DFT results

Nb6MnIn (Pm-3) | r²SCAN | site moments (Nb) -0.27 μB | site moments (Mn) 3.38 μB